Simulation summary

Task: estimate the PBEsol result for ZrHfCN in P4/mmm.
Answer: formation enthalpy -1.5 eV per atom